Calculated properties

With PET-OMAD-S+D3(BJ) (machine-learned potential), we obtain for In3GaAl2As6 [P-4m2] a bulk modulus of 64 GPa.
Calculations on Sr4CaS5 [I4/mmm] with HSE06 yield a bulk modulus of 53 GPa.
Calculations on Au4In3GaO8 [P-3m1] with PBEsol yield a bulk modulus of 141 GPa.
Calculations on trigonal Ge7Sn9 [P3m1] with PBEsol yield a bulk modulus of 51 GPa.